Calculated properties

Crystal  Space group  experimental value  Functional  E_form [eV/atom]
NaHS  P213  NaHS (R-3m): formation enthalpy -0.81957 eV/atom (298 K)  r2SCAN  -0.74
Pd4As2Se7  P1  -  r2SCAN  -0.29
MgSnN2  Pmc21  -  r2SCAN  -0.50
KAu3Te2  P-3m1  -  r2SCAN  -0.39